At the DFT-PBEsol level, InMg2SbO6 (space group R3) (+1% axial strain in the [0001] direction) shows a calculated band gap of 2.26 eV.

At the DFT-HSE06 level, Np2Te5 (space group P4_2/nmc) (+1.5% axial strain in the [110] direction) shows a near-Fermi-level density of states (DOS, window half-width ≈ 0.4 eV) of 0.536 states/eV per atom, a spin polarization near the Fermi level of 46.88 % and a largest on-site spin moment of 3.716 μB.

At the DFT-HSE06 level, InGa6As7 (space group R3m) (-0.8% biaxial strain in the (0001) plane) shows a calculated lowest direct band-gap energy E_dir of 0.992 eV.

According to SOGGA11, MoSe2 (space group P-6m2) (P = 2 GPa) has a calculated lowest direct band-gap energy E_dir of 1.573 eV. When MoSe2 (P63/mmc) at ambient pressure is measured, the smallest direct gap is 1.42 eV (bulk).

At the PET-MAD-S 1.6 (machine-learned potential) level, Ag2NaRbTe2 (space group P-3m1) shows a shear modulus (VRH average) of 14.31 GPa, an E_VRH of 36.17 GPa, an elastic constant C11 of 68.81 GPa, an elastic constant C12 of 29.43 GPa, an elastic constant C13 of 12.35 GPa and an elastic constant C33 of 23.84 GPa.

At the DFT-r2SCAN level, FeAg2Se2O6 (space group R-3m) (remark: not the ground state) shows a net magnetization of 0.36 μ_B/atom.

According to PET-OMat-S (machine-learned potential), LaCoGa6 (space group P4/mmm) has an elastic constant C44 of 40.96 GPa, an isotropic Poisson ratio (VRH) of 0.278, a polycrystalline longitudinal sound velocity of 4.383 km s⁻¹, a transverse sound velocity v_t of the polycrystalline aggregate of 2.429 km s⁻¹ and a Θ_D (elastic) of 304.1 K.

At the BLYP level, GaNiCoTa (space group F-43m) shows an E_form of -0.23 eV/atom.